formula, space group, functional, volume [Å^3/atom]
SnH2Br2, C2/c, rVV10, 22.4